First-principles data

When CoNi4Si10 (R-3m, No. 166) (biaxially strained by +1.2% in the (0001) plane) is calculated with LDA, the average DOS within approximately ±0.4 eV of the Fermi level is 0.235 states/eV per atom, the strain energy is 3.857 meV atom⁻¹ and the mean in-plane stress σ_∥ (positive = tensile) is 4.006 GPa.